Calculated properties

At the LDA level, polar orthorhombic (Pca21) ZrO2 with Ge on 3.12% of the cation sites and Ce on 3.12% of the cation sites (stress-free, one quasi-random Zr30GeCeO64 cell) shows an average clamped static dielectric constant of 25.5, a clamped static relative permittivity along a (long axis) of 21.4, a b-axis static k value at fixed strain of 27.3 and a κ along the polar axis c (static, fixed strain) of 27.7. According to ωB97M-V//ωB97X-D3(BJ), gaseous V(OEt)3 (name: triethoxovanadium) (remark: not checked against measurements) has an EA_ad of 0.87 eV. At the RPBE//r2SCAN+rVV10 level, the reaction InMe3 → InMe2* + Me* (dissociative adsorption) on RuO₂(110) surface, no adsorbates or surface termination groups (A = 1.18 nm² per surface cell) (remark: not checked against measurements; its electronic state is in doubt; r2SCAN+rVV10's magnetism here may be an artefact) shows a product energy referenced to the separated reactants of -0.42 eV and an energy change from the separated reactants to the product, at the best site located of -1.02 eV. According to HSE06, near-interface O vacancy in HfSiO₄/Si(001) (in amorphous HfSiO₄, 5.6 Å from interface 1 (HfSiO₄ on the top Si(001) surface), site bonded to 1 Hf and 1 Si) (remark: one site in one model; one charge is only metastable; this method missed its lab check) has an E_t − E_v (+1/0), Si of -0.30 eV, an E_c − E(+1/0), Si of 1.42 eV, a defect level (+1/0) above E_V of a-HfSiO₄ of 2.60 eV and a conduction band minimum of amorphous HfSiO₄ minus the (+1/0) charge transition level of 3.30 eV. At the ωB97M-V/SMD//B3LYP-D4 level, the third intermediate in the aqueous cleavage of the Si-N bond of Si(NH2)3-NH2 (a cluster model of silicon nitride) by H3PO4 (4 further explicit waters, etchant at 1 mol/L, associative path; at this point: adduct) shows a Wiberg index of the scissile Si–N bond to the leaving group of 0.54, an intrinsic atomic orbital (IAO) charge on the Si center of 1.77 e, an IAO atomic charge on the departing N atom of -0.80 e and a bond order (Wiberg) of the new Si–O linkage of 0.77. According to r2SCAN+rVV10//rev-vdW-DF2, the reaction C2H4* + O* → CH2CH* + OH* on Ir(100) (remark: not checked against measurements) has a ΔE of reaction with adsorbates at infinite separation of -0.58 eV. At the level of a mean-field microkinetic model on optB88-vdW//rev-vdW-DF2 (worse than guessing on published processes), thermal AB-cycle ALD of Ti₅Si₃ (A = TiF₄, B = SiH₃CH₃) on Si/Ti-terminated Ti₅Si₃(0001) (doses: 10 Pa for 2 s then 100 Pa for 10 s, with 5 s purges) (remark: this model missed its lab check; saturation is unsure, as dense layers rebuild the surface; no growth of Ti5Si3, with solid SiC favoured; that may be false, as this functional puts deposition too far uphill) shows a net Si growth per cycle at 300 °C of 0.00 atoms/nm², a net Ti growth per cycle at 300 °C of 0.00 atoms/nm², a net Si growth per cycle at 400 °C of 0.00 atoms/nm² and a net Ti growth per cycle at 400 °C of 0.00 atoms/nm². At the r2SCAN molecular dynamics level, the recoil ejection of Zn from the surface of bare wurtzite ZnO(10-10) (kick along the outward normal to the Zn atom, which has 3 Zn-O bonds to the surface and lies 0.34 Å below the highest atom, 1.34 nm² cell at 0 K, one trajectory after a recoil of 9.847 eV) shows a normal kinetic energy of the Zn atom at 110.18 fs of 0.76 eV and a normal kinetic energy of the Zn atom at 146.18 fs of 0.49 eV. At the HSE06 on r2SCAN geometries level, an O atom (bonded to 3 In and 1 Ga at 2.05 to 2.23 Å) in a-In–Ga–Zn–O with cation ratio In:Ga:Zn = 2:1:1 (defect-free quenched configuration #8) (remark: such values missed their lab check; a learned potential made the glass) shows a ¹⁷O quadrupolar coupling constant C_Q of 3.22 MHz. At the rev-vdW-DF2//r2SCAN+rVV10 level, the etch step (*O)3SiF + HF(g) → (*O)2SiF2 + *OH (HF breaking the Si-O back bond, with a neighbouring group of the surface as the proton's relay) on α-cristobalite SiO₂(101) with 4.9 NH₂ per nm² (simulation cell of 1.63 nm²) (remark: r2SCAN+rVV10 missed its lab check on barriers; the surface is metastable, as it has a lower form) shows a forward barrier from the adsorbed state of 1.12 eV, a TS energy relative to isolated reactants of 0.48 eV and an energy barrier for the reverse reaction of 0.75 eV. According to binary-encounter-Bethe (BEB) theory on G0W0 levels//ωB97X-D3(BJ), gaseous W(O)Et4 (name: tetraethyloxotungsten) (remark: not checked against measurements) has an electron-impact total ionization cross section (TICS) at 10 eV of 0.353 Å², an electron-impact total ionization cross section (TICS) at 12 eV of 1.37 Å², an electron-impact total ionization cross section (TICS) at 15 eV of 4.90 Å², an electron-impact total ionization cross section (TICS) at 20 eV of 12.4 Å², an electron-impact total ionization cross section (TICS) at 30 eV of 22.9 Å² and an electron-impact total ionization cross section (TICS) at 50 eV of 31.0 Å². At the r²SCAN level, Sb on Cd's site in zinc-blende CdTe (F-43m) (net spin 1 μB at charge +2 and 0 μB at charge +1) (remark: one charge would lose its carrier to a band) shows a ΔQ (+2/+1) of 2.88 amu^½ Å and a peak atomic displacement for the +2/+1 charge-state pair of 0.09 angstrom. At the RPBE//rev-vdW-DF2 level, the reaction Ni(iPr-amd)2* → Ni(iPr-amd)* + iPr-amd* on Al/Ni-terminated NiAl(110) precovered with 1.8 CH3CH(CH2)CH3 per nm² (1.64 nm² cell, iPr-amd: N,N'-diisopropylacetamidinate) (remark: the barrier may be far too high, as the path may not begin at the reactant's lowest pose; the surface itself rearranges; the layer rearranges into a higher form than its reference, and a lower one may exist; the clean surface was searched harder than the layer; it binds differently on the clean surface) shows a transition-state energy relative to that on the clean surface, both referenced to the gas phase of 2.50 eV. According to HSE06 on r2SCAN geometries, an In atom (bonded to 6 O; 2.92 Å from the defect) at interstitial H (charge -1; as a hydroxyl; nearest metals Zn at 2.5 Å, Zn at 2.5 Å, Zn at 2.6 Å, Zn at 2.7 Å and In at 2.9 Å) in non-crystalline In-Zn oxide of metal composition In:Zn = 1:5 (remark: such values missed their lab check, which had only other elements; a learned potential made the glass; it may ionize in a larger cell; metals trap two of the electrons, and in HSE06 such forms are almost never as stable as charge +1; includes a lasting rearrangement of the glass) has a ¹¹⁵In NMR quadrupolar coupling parameter C_Q of -153 MHz. At the r2SCAN+rVV10 level, an O vacancy near the interface of SiO2 on relaxed Si0.25Ge0.75(001) (0.1 Å into the Si0.25Ge0.75 from interface 1, total charge 0, reaction: Si-Si + HF → Si-F + H-Si) (remark: one path at one site in one model; an end point may not be fully relaxed; the path dips below its start; the path dips below its end; not checked against measurements) shows a total-energy change from initial to final state of 0.01 eV. According to r2SCAN+rVV10, the O adatom on single-layer 1T-PtSe₂ has an adatom–Se bond length (shortest) at the most stable site of 1.64 angstrom, a height above the topmost atom of the clean surface at the most stable adsorption site of 1.51 angstrom, a Bader charge at the lowest-energy site of -0.94 e and an absolute value of the Hirshfeld-projected spin moment on the adatom, most stable site of 0.00 μB. According to PBEsol on HSE06 geometries, a beryllium-for-silicon substitution in 3C-carborundum (3C polytype, charge -1, spin 1/2, about C3v symmetry, nucleus: Be with 3 C at 1.82 to 1.83 Å, part of the defect, 2.3 Å from the atom with the most spin) has a ⁹Be isotropic hyperfine interaction constant a of -0.85 MHz, an axial component b of the beryllium-9 hyperfine tensor (A∥ = A_iso + 2b) of -1.08 MHz, a C_Q(⁹Be) of 1.55 MHz and a spin-up minus spin-down electron count in the atom's Voronoi cell of 0.049 electrons. At the HSE06 on r2SCAN geometries level, an O atom (bonded to 1 In and 2 Ga at 1.83 to 2.16 Å) in non-crystalline In-Ga oxide of metal composition In:Ga = 1:2 (defect-free quenched configuration #7) (remark: such values missed their lab check; a learned potential made the glass) shows a ¹⁷O quadrupolar coupling constant C_Q of 4.32 MHz. According to HSE06 on r2SCAN geometries, amorphous In-Zn oxide (In:Zn = 1:2) (defect-free) (remark: such values missed their lab check, which had only other elements; a learned potential made the glass) has a per-sample mean magnitude of the ¹¹⁵In nuclear quadrupole coupling constant C_Q, averaged across 7 quenched samples of 200 MHz, a mean absolute ¹¹⁵In quadrupolar coupling constant C_Q (minimum of 7 quenched samples) of 187 MHz, a mean absolute ¹¹⁵In quadrupolar coupling constant C_Q (maximum of 7 quenched samples) of 216 MHz and a 1σ spread of the average magnitude of the ¹¹⁵In nuclear quadrupole coupling constant (C_Q) over 7 quenched structures of 12 MHz. At the LAK on r2SCAN geometries level, a Ga atom (bonded to 6 O; 2.93 Å from the defect) at interstitial H (charge -1; as H on metal; nearest metals In at 1.8 Å, In at 2.3 Å, Ga at 2.4 Å, Ga at 2.6 Å and Ga at 2.9 Å) in non-crystalline In-Ga oxide of metal composition In:Ga = 3:1 (remark: such values missed their lab check; a learned potential made the glass; it may ionize in a larger cell; usually not the lowest form at this charge; the sign means little, as η is near 1) shows a nuclear quadrupole coupling constant C_Q of ⁷¹Ga of -14.2 MHz. At the LAK on r2SCAN geometries level, heavily thallium-doped Si₃Ge (P-4m2) with 12.5% germanium-site substitution (1.5×10²¹ cm⁻³) (neutral dopants arranged periodically in an ordered alloy, fixed undoped r2SCAN cell, without spin-orbit interaction) (remark: not checked against measurements) shows a hole–dopant scattering potential (rms matrix element × cell volume) for states 0.81 Å⁻¹ apart and 0.34 eV from the band edge of 180 eV Å³. According to HSE06-D3(BJ)//r2SCAN+rVV10 with a ωB97M-V cluster correction, the etch step (*Ge)Ge(OH)3 + HF(g) → *GeH + GeF(OH)3(g) (HF breaking the last Ge-Ge back bond; once the site has reacted with 2 H2O) on H-Ge(111) surface with each top Ge atom singly terminated (simulation cell of 1.25 nm²) (remark: not checked against measurements; may include the relief of strain in an etched pit) has an energy of the separated products relative to the separated reactants of -0.33 eV, a reaction energy ΔE_r (free reactants to adsorbed products, desorption excluded) of -0.80 eV and an energy required to desorb the volatile reaction product of 0.47 eV. At the HSE06 level, Al on Si's site next to Mg on Si's site in β-Si3N4 (P63/m) (charge 0, spin 1/2, about C1 symmetry, nucleus: Al with 4 N at 1.79 to 1.96 Å, part of the defect, 4.65 Å from the atom with the most spin) (remark: the isotropic part lacks core polarization) shows an isotropic hyperfine parameter a for ²⁷Al of -0.57 MHz and a b(²⁷Al) = (A_∥ − A_iso)/2 of 0.21 MHz. At the PBEsol on HSE06 geometries level, interstitial hydrogen adjacent to a nitrogen-for-oxygen substitution in theta-aluminum(III) oxide (C2/m, monoclinic) (charge +1, spin 1/2, on the O site with 3 Al at a mean 1.79 Å, about C1 symmetry, nucleus: Al with 3 O at 1.75 to 1.79 Å and 1 N at 1.83 Å, 1.83 Å from the atom with the most spin) (remark: this charge is never the stable one) shows a quadrupole coupling constant C_Q(²⁷Al) of 5.71 MHz and a spin-up minus spin-down electron count in the atom's Voronoi cell of 0.004 electrons.